Task: estimate the vdW-DF2 result for rhombohedral RbRhTe2 (space group R3m).
Answer: formation energy -0.61 eV atom⁻¹